Computed values

We ran RPBE + defect scattering theory on an additional atom of lutetium in Al$_3$Lu intermetallic (space group #221) (on an Al site, having kicked out the Al atom) (remark: not checked against measurements; less reliable, as a host atom has left its site; another form may be the real one) and found that its Δρ$_0$/c in the dilute limit is 27.7 μΩ cm per at.%.
When interstitial N next to a vacancy of V in Al3V (space group I4/mmm) (D022 structure) is calculated with LAK + defect scattering theory (remark: not checked against measurements; only the initial slope, as a whole at.% may add far less), the orientationally averaged specific residual resistivity (dilute limit) is 180 μΩ cm per at.%.
We ran r2SCAN + defect scattering theory on an additional atom of sulfur in nickel silicide (NiSi) (space group #62) (on a Ni site, having kicked out the Ni atom) (remark: not checked against measurements; a host atom left its site as it relaxed; another form may be the real one; another form has nearly the same energy) and found that its orientationally averaged specific residual resistivity (dilute limit) is 36.2 μΩ cm per at.%, its a-axis residual resistivity per atomic percent in the dilute limit is 31.1 μΩ cm per at.%, its specific residual resistivity along the b axis (dilute limit) is 33.6 μΩ cm per at.% and its residual resistivity increase per at.% of defects along [001], dilute limit is 44.0 μΩ cm per at.%.
We ran RPBE + defect scattering theory on F at a vacancy of Ni near Ni on Al's site in Ni$_2$Al$_3$ intermetallic (space group #164) (in place of one Al atom on the 2d site) (remark: not checked against measurements; another form has nearly the same energy) and found that its orientationally averaged specific residual resistivity (dilute limit) is 35.3 μΩ cm per at.%.
We ran LAK + defect scattering theory on H at a vacancy of Cu near Cu on Al's site in CuAl intermetallic (space group #12) (replacing one 4i Al atom whose nearest neighbor is Cu at 2.43 Å, cell with β = 125°) (remark: not checked against measurements) and found that its orientationally averaged specific residual resistivity (dilute limit) is 8.09 μΩ cm per at.%.
When an additional atom of aluminum in PtAl intermetallic (space group #198) (on a Pt site, having kicked out the Pt atom) is calculated with r2SCAN + defect scattering theory (remark: not checked against measurements; only the initial slope, as a whole at.% may add far less; may not be converged with the cell's size; a host atom left its site as it relaxed), the Δρ$_0$/c in the dilute limit is 67.6 μΩ cm per at.%.
When N at a vacancy of Ni near Ni on Al's site in NiAl intermetallic (space group #221) is calculated with PBEsol + defect scattering theory (remark: not checked against measurements), the Δρ$_0$/c in the dilute limit is 17.1 μΩ cm per at.%.
When the Va$_\text{V}$–H$_\text{i}$ pair in vanadium silicide (VSi$_2$) (space group #180) is calculated with r2SCAN + defect scattering theory (remark: not checked against measurements; only the initial slope, as a whole at.% may add far less), the orientationally averaged specific residual resistivity (dilute limit) is 68.0 μΩ cm per at.%, the a-axis residual resistivity per atomic percent in the dilute limit is 86.5 μΩ cm per at.% and the residual resistivity increase per at.% of defects along [001], dilute limit is 31.1 μΩ cm per at.%.